Computed values

HSE06 gives ZnInGaTe2S2 (space group P1, no. 1) a volume of 27.5 Å³ per atom. PBEsol predicts that Hg3S2Te (space group P63mc) has a volume of 28.2 Å³ per atom. PBEsol gives ZnTiO3 (space group Cmc21, no. 36) a volume of 10.5 Å³ per atom. optB88-vdW gives NaAlP2Se3S3 (space group P1, no. 1) a volume of 23.0 Å³ per atom.